DFT results

When RbLiO (P4/nmm, #129) is calculated with PBEsol, the elastic constant C44 is 5.82 GPa and the Poisson's ratio (Hill average) is 0.127.

We ran PET-OMAD-S (machine-learned potential) on Ba3ZnCd2 (P-3m1, #164) and found that its volume is 35 Å³ per atom.